Ga₃Ni (P4₂/mnm, no. 136) by HSE06 => average volume per atom 15.9 Å^3/atom